Computed values

Calculations on magnesium mercury zinc telluride (MgHg2Zn2Te5) in R3m (ordered R3m structure with 29% unlike-atom pairs) with r²SCAN yield a volume of 32 Å³/atom.
Calculations on perfluoronaphthalene (C10F8) (+0.8% axial strain in the [010] direction) with HISS (remark: doubtful) yield a hole mass (harmonic mean over directions) of 7.244 m_e.
Calculations on intermetallic Ca2Pd3AgGa4 in P-4m2 ((001) biaxial strain, ε = -1%) with GGA-PBEsol yield a volume of 19 Å³/atom.
With GGA-PBEsol, we obtain for La2Sn2O7 in Fd-3m (-1% uniaxial strain along [001]) a theoretical band gap of 2.8 eV. As measured, unstrained La2Sn2O7 (cubic, Fd-3m) has an optical gap of 3.93 eV (hydrothermal powder, 13 nm crystallites, from absorption edge, UV-vis diffuse reflectance).
Calculations on BaBiTe2F in C2/m with SCAN0 yield a theoretical smallest direct gap of 1.949 eV.
Calculations on Ru3GaGe2 in P6/mmm with MACE-MPA-0 (machine-learned potential) yield a lowest optical phonon at the zone centre (negative if imaginary) of -60.69 cm⁻¹.
Calculations on intermetallic Pd3Ni5 in Cmmm with SevenNet-l3i5 (machine-learned potential) yield a shear modulus (Hill average) of 61.47 GPa, a Young's modulus (Hill average) of 165.3 GPa, a Poisson's ratio (Hill average) of 0.345, a longitudinal speed of sound in a polycrystal of 5.113 km/s, a transverse speed of sound in a polycrystal of 2.487 km/s and an elastic Debye temperature of 355.7 K.
With SevenNet-l3i5 (machine-learned potential), we obtain for sodium lanthanum zirconium oxide (NaLaZr2O6) in P4/mmm a volume of 14 Å³/atom.